First-principles data

Si [Fd-3m, #227], substitutional As on the Si site at a perfect screw dislocation, Burgers vector 1/2⟨110⟩, line along ⟨110⟩, core structure: glide set, reconstructed with a double period, one defect per 15.4 Å of line by r2SCAN -> nearest-neighbor distance of As at the dislocation core, charge state +1 2.38 angstrom, net atomic charge of As at the dislocation core from Löwdin population analysis, charge state +1 0.03 e, distance from the dislocation core center to the most stable site, q = +1 2.9 angstrom, excess Voronoi volume of its most stable site in the clean dislocation core, for charge state +1 -0.7 %